DFT (PBEsol) predicts that Li2TiP2 (lithium titanium phosphide) (P-3m1) has a formation energy of -0.80 eV/atom. DFT (PBEsol) gives BaAl6Ge2 (barium aluminum germanide) (P4/mmm) a formation energy of -0.17 eV/atom. r2SCAN meta-GGA gives AgZnNb3O9 (silver zinc niobium oxide) (Cc) a magnetic moment of 0.00 μB/atom. r2SCAN meta-GGA predicts that Mg2RhPd (Fm-3m) has a density of 7.10 g/cm³, an energy above competing phases of -5 meV/atom, a cohesive energy of 3.87 eV/atom and a states at Fermi level of 0.25 per eV per atom. In experiments on BaO (phase not stated), the electron mass is 0.86 m_e (500 to 700 K, polaron, Hall mobility). a calculation of effective masses (r2SCAN on HSE06's structure, without spin-orbit coupling) predicts that BaO (barium oxide) (P63/mmc) has a mean hole mass of 1.47 mₑ, a density-of-states mass of the electrons of 0.43 mₑ, an electron mass in the lightest direction of 0.38 mₑ, an electron mass in the heaviest direction of 0.581 mₑ, an electrons' distance to the next band at their edge of 2.63 eV and a density-of-states mass of the holes of 3.607 mₑ. DFT (PBEsol) predicts that delafossite CuRhO2 (R-3m) (temperature: 300) has a lattice thermal conductivity in its best direction at 300 K by the Boltzmann equation in PBEsol of 63.81 W/(m K), a mean lattice thermal conductivity with one isotope of each element at 300 K by the Boltzmann equation in PBEsol of 63.96 W/(m K), a share of the heat-carrying phonons' scattering that is by four-phonon collisions at 300 K by the Boltzmann equation in PBEsol of 21 % and a free path beyond which half of the heat is carried at 300 K by the Boltzmann equation in PBEsol of 75.3 nm. Boltzmann equation in r2SCAN gives Ra2DyBiO6 (Fm-3m) (temperature: 300) a mean lattice thermal conductivity in r2SCAN at 300 K of 4.1 W/(m K), a lattice thermal conductivity in its worst direction at 300 K by the Boltzmann equation in r2SCAN of 4.10 W/(m K), a ratio of the best direction's lattice thermal conductivity to the worst's at 300 K by the Boltzmann equation in r2SCAN of 1.00, a mean width of the phonons, as a share of their frequency, in r2SCAN at 300 K of 2.7 % and a share of the lattice thermal conductivity that is tunnelling between modes at 300 K by the Boltzmann equation in r2SCAN of 7 %. r2SCAN+rVV10 gives K2SrBe2F8 (potassium strontium beryllium fluoride) (R-3m) (remark: without LO-TO splitting) a highest zone-center phonon of 857 cm-1. r2SCAN, of the electrons alone, at long wavelengths predicts that CaMgHf2N4 (R-3m) has a refractive index of 2.765 and a birefringence of 0.319. r2SCAN meta-GGA gives MgPdSi (magnesium palladium silicide) (F-43m) a width of the clear window above the lowest plasmon of 0.00 eV, a width of the hyperbolic range of photon energy of 0.00 eV, a chroma C* of 25, a lightness L* of 94, a redness a* of -7 and a yellowness b* of 24. r2SCAN+D4 predicts that H5IO3 (Pc) has a magnetic moment of 0.00 μB/atom. r2SCAN meta-GGA predicts that LiGe2 (Cmcm) has a share of sunlight that a flat surface absorbs of 30 %, a plasmonic quality −ε1/ε2 at 300 nm of 0.98, a reflectance at 300 nm of 68 %, a transmittance of daylight through a film 10 nm thick of 12 %, a contrast of the reflectance between polarisations at 300 nm of 5 points and a ratio of the second-greatest to the greatest of the three principal plasma energies of 0.72. DFT (PBEsol) gives intermetallic LiYPt2 (Fm-3m) (wavelength: 633, thickness: 10) a least plasma energy over polarisations of 4.88 eV, a ratio of the second-greatest to the greatest of the three principal plasma energies of 1, a reflectance at 633 nm of 71 %, a plasmonic quality −ε1/ε2 at 633 nm of 1.10, a lightness L* of 84 and a redness a* of 0.00. r2SCAN+D4, averaged at 300 K predicts that AgHgGaSe3 (silver mercury gallium selenide) (C2221) has a mean hole mass of 1.35 mₑ. r2SCAN+rVV10, from the Fermi surface gives ZrRuAs (zirconium ruthenium arsenide) (P-62m) a mean plasma frequency of 2.77 eV. DFT-LDA gives ThCr2Si2-type Co2ScSi2 a density of 5.64 g/cm³ and a states at Fermi level of 0.51 per eV per atom.